Simulation summary

With PW91, we obtain for 2H-silicon carbide (P6$_3$mc, no. 186) an energy difference ΔE with respect to the zincblende phase of 3.27 meV atom⁻¹. Calculations on rock-salt AlSb (Fm-3m) with LDA (remark: doubtful: it includes the strain energy of another functional's geometry) yield an energy difference ΔE with respect to the zincblende phase of 152.8 meV atom⁻¹.